## AlN(0001) with three NH2 and one NH3 per four outermost Al atoms, one on each, surface N atom (bonded to 3 H and Al; donating an H bond to F, donating 3 H bonds to N; level with the adsorbate-free surface's top heavy atom) beside reacted XeF2 (split into Xe (with no bond to the surface), F (with no bond to the surface) and F (on Al)), at a coverage of 1.00/nm²
r²SCAN ΔSCF on r²SCAN+rVV10 geometries results
remark: its lab check passed, but had no case like this; the slab has an unscreened polarization field; other products may be lower
final-state contribution to the N 1s core-level shift relative to the substrate peak: 1.16 eV

## SiO2 on the Si3N4 substrate, N atom (bonded to 3 Si at 1.71 to 1.79 Å; 3.1 Å from the defect's centre; 3.9 Å into the amorphous Si3N4 from the interface) at an N vacancy (charge +1; 5.8 Å into the amorphous Si3N4 from the interface) in a stack
PBEsol ΔSCF on HSE06 geometries results
remark: atoms' shifts narrowly missed their lab check; one small model of the interface; atoms move off their sites
final-state term of ΔEB(N 1s) relative to the same atom in the defect-free model: -0.01 eV